Simulation summary

crystal & symmetry & theory & remark & result \\
\hline
BaHSI & P6$_3$mc & MS-B86bl & doubtful & directional harmonic mean hole mass ⟨1/m$_h$*⟩⁻¹ 1.775 mₑ \\
Ta-Nb-Ga compound Ta$_4$NbGa$_3$ & I4/mmm & LAK & - & volume 17.5 Å³ per atom \\